Q: What does rev-vdW-DF2 give for an ordered monolayer of the alcohol C8H18O (R-OH → RO* + ½ H2, R = octyl) on bare Pt(111) (5 molecules per nm², 1 per cell) (remark: this kind of calculation missed its lab check)?
A: The adlayer thickness from the outermost atom of the uncoated surface to that of the adsorbates, disregarding hydrogen is 10.3 angstrom.

Task: estimate the rev-vdW-DF2 result for an ordered monolayer of the phosphonic acid C18H39O3P (R-PO(OH)2 → RPO3H* + ½ H2, R = octadecyl) on bare Mo2N(001) in its β phase (molecular coverage 3.69 nm⁻², 2 per periodic cell) (remark: this kind of calculation missed its lab check; r2SCAN+rVV10's magnetism here may be an artefact; protons moved, so the layer isn't quite the equation's product).
Answer: adlayer thickness from the outermost atom of the uncoated surface to that of the adsorbates, disregarding hydrogen 18.4 angstrom